First-principles data

Calculations on TaMoO4 (No. 65) with a search for hops corrected in HSE06 (with a learned potential, which alone relaxed some or all structures) yield a HSE06-calculated migration energy Em for 3D diffusion of H_i of 1.41 eV. Calculations on Sn(PO4)F (No. 85) (ion: H, by: interstitial, directions: 3) with a search for hops corrected in HSE06 (with a learned potential, which alone relaxed some or all structures) yield a HSE06-calculated migration energy Em for 3D diffusion of H_i of 0.59 eV.